CsLuCl2Br2 [R3m, rhombohedral], under 0.5 GPa | r2SCAN | volumetric strain -1.903 %
CClN [I4mm, tetragonal], under 3 GPa | HSE06+D3 | volumetric strain -22.96 %
RuAgF6 [P-31c], at 10 GPa | HSE06 | volumetric strain -29.87 %
NbMoS4 [R3m], at 4.5 GPa | r2SCAN+D3(BJ) | volumetric strain -6.977 %
C3I3N3 [R-3c, rhombohedral], under 1.5 GPa | HSE06+D3 | volumetric strain -12.71 %
I [I4/mmm], at 2 GPa | r2SCAN+D3(BJ) | volumetric strain -8.944 %
ordered In0.625Ga0.375Te0.5Se0.5 [P3m1, trigonal], under 2 GPa | HSE06+D3 | volumetric strain -7.301 %
intermetallic TaMo8 [I4/mmm, tetragonal], under 1.5 GPa | r2SCAN | volumetric strain -0.560 %
BaF2 [P63/mmc], at 12 GPa | r2SCAN | volumetric strain -12.59 %
strontium tin zirconium oxide (SrSnZr2O6) [R3, rhombohedral], under 8 GPa | HSE06 | volumetric strain -15.53 %
InS [P63/mmc], at 8 GPa | HSE06+D3 | volumetric strain -16.17 %
titanium gallium nitride (Ti5Ga2N3) [R-3m, rhombohedral], under 2 GPa | r2SCAN | volumetric strain -1.064 %